First-principles data

wurtzite AlN in P63mc, Hf on Al's site next to Sc on Al's site, in its lowest form at each charge
functional: DD-r2SCAN
remark: its two charges lie on unlike sites or axes; not checked against measurements
transition level above valence band (+1/0): 4.93 eV
pressure coefficient of the transition level's height above the valence band (+1/0): 12 meV/GPa
pressure coefficient of the transition level's depth below the conduction band (+1/0): 32 meV/GPa

Co_i in amorphous AlN, most stable site in each amorphous cell, cell-averaged
functional: PBEsol on r2SCAN geometries
remark: not checked against measurements; a learned potential made the glass
transition level above valence band (+2/+1): 0.40 eV
transition level above valence band (+1/0): 1.05 eV

rhombohedral perovskite lanthanum aluminum oxide, point defect In_{La}
functional: DD-RSH-CAM
remark: r2SCAN misplaces the host's 4f levels; the host's gap may be too wide
transition level above valence band (0/-2): 4.25 eV
transition level below conduction band (0/-2): 2.17 eV

4H-silicon carbide in P63mc, no. 186, complex formed by a B-for-Si substitution and a vanadium-for-Si substitution, charge-state-specific ground-state geometry
functional: HSE
remark: not checked against measurements
transition level above valence band (0/-1): 1.52 eV
pressure coefficient of the transition level's height above the valence band (0/-1): 13 meV/GPa
pressure coefficient of the transition level's depth below the conduction band (0/-1): -11 meV/GPa

monoclinic zirconium oxide, F_{O}-Ga_{Zr} associate, charge-state-specific ground-state geometry
functional: r²SCAN
remark: one charge would lose its carrier to a band; not checked against measurements
transition level above valence band (0/-2): 4.25 eV
pressure coefficient of the transition level's height above the valence band (0/-2): 47 meV/GPa
pressure coefficient of the transition level's depth below the conduction band (0/-2): -46 meV/GPa

freestanding β-phase ZrNCl monolayer with one Cl atom replaced by P
functional: HSE
remark: such values missed their lab check
transition level above valence band (+2/+1): 0.65 eV
transition level below conduction band (+2/+1): 2.24 eV
transition level relative to the vacuum level (+2/+1): -6.78 eV
transition level above valence band (+1/0): 1.58 eV
transition level below conduction band (+1/0): 1.31 eV
transition level relative to the vacuum level (+1/0): -5.85 eV

rhombohedral BaTiO3 in R3m, Gd on Ti's site
functional: DD-RSH-CAM
remark: this method missed its lab check; 4f levels left out
transition level above valence band (+1/-1): 1.38 eV
transition level below conduction band (+1/-1): 3.81 eV

adatom of Cl on the S face of free-standing Janus 2H-WSSe monolayer
functional: r2SCAN+rVV10
remark: such values missed their lab check
transition level above valence band (+1/0): 0.18 eV
transition level below conduction band (+1/0): 1.67 eV
transition level relative to the vacuum level (+1/0): -5.48 eV
transition level above valence band (0/-1): 1.16 eV
transition level below conduction band (0/-1): 0.69 eV
transition level relative to the vacuum level (0/-1): -4.51 eV

diamond cubic Si in Fd-3m, Se on Si's site next to Sn on Si's site, net spin 1 μB at charge +1 and 0 μB at charge 0
functional: DD-r2SCAN
transition level above valence band (+1/0): 0.91 eV
transition level below conduction band (+1/0): 0.24 eV

InAl7N8 in Cm, Ca on Al's site, an ordered alloy, on the 2a site with 4 N neighbours at a mean 1.91 Å
functional: HSE
remark: the host's gap may be too narrow; not checked against measurements
transition level above valence band (+1/0): 0.24 eV
transition level below conduction band (+1/0): 4.30 eV

Ge4Se3S in P-1, no. 2, point defect W_{i}, ordered alloy
functional: HSE
remark: a lower state may be missing; spin-orbit coupling matters here, and is left out; less sure for a partly filled d or f shell; a charge may not be stable; this method missed its lab check
transition level above valence band (+4/+3): 0.25 eV
transition level below conduction band (+4/+3): 1.21 eV
transition level above valence band (+3/+2): 0.40 eV
transition level below conduction band (+3/+2): 1.06 eV
transition level above valence band (+2/+1): 0.61 eV
transition level below conduction band (+2/+1): 0.85 eV

hexagonal lanthanum(III) oxide in P-3m1, no. 164, point defect Ge_{La}, net magnetization 1 μB (q = -2), 0 μB (q = -3)
functional: r²SCAN
remark: one charge is never the lowest (negative U); it has rearranged away from the named sites; this method missed its lab check
transition level above valence band (-2/-3): 3.47 eV
transition level below conduction band (-2/-3): 0.76 eV

alpha-quartz silicon dioxide in P3221, no. 154, C_{O}-Li_{i} associate, charge-state-specific ground-state geometry
functional: r²SCAN
remark: not checked against measurements
transition level above valence band (0/-1): 3.52 eV
pressure coefficient of the transition level's height above the valence band (0/-1): 12 meV/GPa
pressure coefficient of the transition level's depth below the conduction band (0/-1): 81 meV/GPa

Zn4SeS3 in P-43m, no. 215, point defect P_{i}, ordered alloy
functional: r2SCAN with HSE06 band edges
remark: a lower state may be missing; the host's gap may be too narrow
transition level above valence band (+1/0): 0.96 eV
transition level below conduction band (+1/0): 2.07 eV
transition level above valence band (0/-1): 2.13 eV
transition level below conduction band (0/-1): 0.90 eV

interstitial Ru impurity in hydrogenated silicon carbonitride dielectric (amorphous SiCN:H, [H] = 21 at.%), most stable site in each amorphous cell, cell-averaged
functional: PBEsol on r2SCAN geometries
remark: not checked against measurements; the glass is a bond-switching model; charge or spin leaves the guest in some cells; the guest binds to a flaw of the glass in some cells; this method may prefer other sites; inside a band
transition level above valence band (+3/+2): -1.13 eV

rutile TiO2 in P42/mnm, Rh on Ti's site, net spin 2 μB at charge +1 and 1 μB at charge 0, in a metastable form at charge +1 and 0
functional: r²SCAN
remark: depends on the cell's size; this method missed its lab check
transition level above valence band (+1/0): 0.43 eV
transition level below conduction band (+1/0): 1.78 eV

InAl3P4 in P-43m, no. 215, point defect Cu_{In}, ordered alloy
functional: DD-RSH-CAM
remark: less sure for a partly filled d or f shell; this method missed its lab check
transition level above valence band (0/-1): 0.45 eV
transition level below conduction band (0/-1): 2.10 eV
transition level above valence band (-1/-2): 1.86 eV
transition level below conduction band (-1/-2): 0.69 eV

interstitial Nb inside the layer in free-standing monolayer 2H-WSe2
functional: r2SCAN+rVV10 with spin–orbit coupling
remark: the same atoms are lower as another defect; such values missed their lab check
transition level above valence band (+1/0): 0.65 eV
transition level below conduction band (+1/0): 0.76 eV
transition level relative to the vacuum level (+1/0): -4.44 eV
transition level above valence band (0/-1): 1.20 eV
transition level below conduction band (0/-1): 0.21 eV
transition level relative to the vacuum level (0/-1): -3.89 eV

monoclinic hafnium dioxide in P21/c, no. 14, point defect Fe_{i}, net magnetization 3 μB (q = +1), 2 μB (q = 0)
functional: r²SCAN
remark: this method missed its lab check
transition level above valence band (+1/0): 3.62 eV
transition level below conduction band (+1/0): 0.97 eV

YAG (yttrium aluminum garnet), point defect P_{O}
functional: r2SCAN with HSE06 band edges
remark: an unsure finite-size correction; the host's gap may be too narrow; this method missed its lab check
transition level above valence band (+7/+5): 1.19 eV
transition level below conduction band (+7/+5): 5.06 eV

cubic SrTiO3 in Pm-3m, Pd on Sr's site
functional: DD-RSH-CAM
remark: less sure for a partly filled d or f shell
transition level above valence band (0/-1): 3.00 eV
transition level below conduction band (0/-1): 1.27 eV
transition level above valence band (-1/-2): 3.77 eV
transition level below conduction band (-1/-2): 0.50 eV

α-bismuth(III) telluride, point defect Mo_{i}
functional: HSE
remark: a lower state may be missing; spin-orbit coupling matters here, and is left out; a less sure level; less sure for a partly filled d or f shell; this method missed its lab check
transition level above valence band (+3/+1): 0.83 eV
transition level below conduction band (+3/+1): 0.03 eV
transition level above valence band (+1/0): 0.84 eV
transition level below conduction band (+1/0): 0.03 eV

Ag_i in amorphous GeSe2, most stable site in each amorphous cell, cell-averaged
functional: PBEsol on r2SCAN geometries
remark: not checked against measurements; a learned potential made the glass; the guest binds to a flaw of the glass in some cells; a charge between them is left out, as it didn't stay on the guest
transition level above valence band (+1/-1): 0.41 eV

C in Fd-3m, Mg on C's site, net spin 2 μB at charge 0 and 1 μB at charge -1
functional: r²SCAN
remark: this method missed its lab check
transition level above valence band (0/-1): 1.67 eV
transition level below conduction band (0/-1): 2.68 eV